| compound | symmetry | case | method | result |
|---|---|---|---|---|
| Mo2SiGe3 | Amm2 | - | r2SCAN-L | formation energy -0.09 eV/atom |
| WV4 | I4/m | - | PBEsol+DMFT | largest lasting moment of a d shell in the paramagnet 0.279 μB; largest instantaneous moment of a d shell 1.889 μB; mass enhancement of the quasiparticles 1.285 |
| SrCaAgMg | Pm | 1 + 1 superlattice | HSE06 hybrid DFT | calculated band gap 0.00 eV |
| Cu2CrSbTe4 | R-3m | 1 + 1 superlattice | MACE-MPA-0 (machine-learned potential) | shear modulus (Hill average) 7.43 GPa; Young's modulus (Hill average) 20.82 GPa; elastic constant C11 40.27 GPa; elastic constant C12 15.35 GPa; elastic constant C13 34.79 GPa; elastic constant C33 138.3 GPa |